Calculated properties

Co4Be3B in P4/mmm, (203) surface
functional: DFT (PBEsol)
surface energy γ: 3.19 J/m²